Calculated properties

adsorbed Ru(PF3)3 on Ru(0001) by rev-vdW-DF2 (remark: some starts fell apart, so it may be short-lived) -> shortest adsorbate-surface Ru-Ru bond length 2.67 Å, internal Ru-P bond length of the adsorbate 2.20 Å, internal F-P bond length of the adsorbate 1.58 Å